Simulation summary

Cu + Y system (two neutral atoms in free space), lowest electronic state found, head-on collision, by centre-of-mass energy; scalar-relativistic r2SCAN (remark: not checked against measurements); classical turning point at 1 eV: 1.847 Å; classical turning point at 3 eV: 1.721 Å; classical turning point at 10 eV: 1.506 Å; classical turning point at 30 eV: 1.282 Å; classical turning point at 100 eV: 1.026 Å; classical turning point at 300 eV: 0.807 Å
OH-terminated amorphous SiO$_2$ (4.1 OH nm⁻²), surface Si atom (bonded to 3 O, and to O of the adsorbate; 1.2 Å below the adsorbate-free surface's top heavy atom) beside reacted CO2 (inserted into a surface Si-O bond), coverage 0.69 per nm²; PBEsol ΔSCF on r2SCAN+rVV10 geometries (remark: its lab check passed, but had no case like this; one small patch, and a learned potential made the glass; the surface is metastable, as it has a lower form; other products may be lower); Si 2p3/2 core ionization energy (relative to the vacuum level of the surface with no adsorbate, calibrated using one experimental peak): 109.01 eV; Si 2p3/2 binding energy shift relative to the substrate peak: 0.42 eV
bare RuAl(110), Br atom (bonded to 2 Ru of the surface) of reacted TiBr4 (split into Br3Ti (on Al and Ru) and Br (on Ru)), coverage 1.00 per nm²; r2SCAN+rVV10 (remark: other products may be lower); shortest Br–Ru_surf bond distance: 2.57 Å; Br-Ru bond length to surface (max): 2.58 Å; Δz above the uppermost heavy atom of the adsorbate-free surface: 2.2 Å
SnH4 adsorbed on hydroxylated α-Al2O3(0001), with 15.3 bridging OH per nm², coverage 0.73 per nm², intact; r2SCAN+rVV10; Bader net charge on the adsorbed molecule or its fragments: 0.02 e; adsorbate-induced shift of the vacuum level: 0.18 eV